Simulation summary

Q: What does DFT (PBEsol) give for NiMn3Lu2Si4 (C222)?
A: The net spin moment is 0.44 μ_B/atom.

Q: What does DFT (PBEsol) give for Co3Mo (I4/mmm)?
A: The net spin moment is 0.41 μ_B/atom.

Q: What does hybrid DFT (HSE06) give for NiTa2O6 (P42/mnm)?
A: The net spin moment is 0.22 μ_B/atom.

Task: estimate the PBEsol+SOC result for MgTiCu2 (P4/mmm).
Answer: net spin moment 0.10 μ_B/atom

Task: estimate the DFT (r2SCAN) result for PdNiPt4Fe6 (I4/mmm).
Answer: net spin moment 1.77 μ_B/atom

Q: What does DFT (PBEsol) give for Ni2CoIrSi2 (P4mm) (lattice parameters set to IrPdNi2Si2 values)?
A: The net spin moment is 0.16 μ_B/atom.

Task: estimate the r²SCAN+rVV10 result for Co3Fe2Ge (P-3m1).
Answer: net spin moment 1.83 μ_B/atom

Task: estimate the DFT (r2SCAN) result for MnSi2 (P6422) (on the lattice of VSi2).
Answer: net spin moment 0.55 μ_B/atom

Task: estimate the r²SCAN+rVV10 result for AlAgNiCo (Pmm2).
Answer: net spin moment 0.55 μ_B/atom

Task: estimate the DFT (PBEsol) result for VSnAsO6 (P312) (remark: not the ground state).
Answer: net spin moment 0.20 μ_B/atom

Task: estimate the MS-B86bl result for FeTaTeSe2 (Pm) (remark: not the ground state).
Answer: net spin moment 0.56 μ_B/atom

Task: estimate the PBEsol+SOC result for AlNi7 (I4/mmm) ((100) in-plane biaxial strain of -1.5%).
Answer: net spin moment 0.31 μ_B/atom

Q: What does HISS give for CoCaOS (Cmc2_1)?
A: The net spin moment is 0.00 μ_B/atom.

Q: What does PBEsol+SOC give for CuRu2Co (P4/mmm)?
A: The net spin moment is 0.17 μ_B/atom.

Task: estimate the rMS-RPBEl result for InVO2 (R-3m).
Answer: net spin moment 0.44 μ_B/atom

Q: What does MS0 give for Bi2Co2VTi (P-4m2) (remark: doubtful)?
A: The net spin moment is 0.17 μ_B/atom.

Task: estimate the DFT (PBEsol) result for NiCo2Mo3 (P-6m2) (lattice parameters set to Mo3Ru2Ni values) (remark: doubtful).
Answer: net spin moment 0.19 μ_B/atom

Task: estimate the BLYP result for FeGa2 (Pmmm).
Answer: net spin moment 0.00 μ_B/atom

Q: What does DFT-LDA give for Ni3Fe3Sb2As (P-6) (remark: not the ground state)?
A: The net spin moment is 0.87 μ_B/atom.

Q: What does rVV10 give for V3S3SeTe2 (Cm) (lattice parameters set to Mo3S3SeTe2 values)?
A: The net spin moment is 0.29 μ_B/atom.

Q: What does optB86b-vdW+U give for MnCaF6 (R-3)?
A: The net spin moment is 0.38 μ_B/atom.

Q: What does DFT (r2SCAN) give for Ni3Pd2CrP3 (Amm2)?
A: The net spin moment is 0.22 μ_B/atom.

Q: What does DFT (r2SCAN) give for FeGe2 (I4/mcm) (uniaxial strain ∥ [001]: -0.8%)?
A: The net spin moment is 0.56 μ_B/atom.

Task: estimate the DFT (PBEsol) result for NbRhSb (F-43m).
Answer: net spin moment 0.22 μ_B/atom